Calculated properties

Calculations on TiTl$_{5}$F$_{9}$ in #26 with r²SCAN yield an elastic shear modulus of 10 GPa and an E of 26 GPa. With r²SCAN, we obtain for Bi$_{4}$SnHf$_{3}$Cs in #191 an elastic shear modulus of 14 GPa and an E of 34 GPa.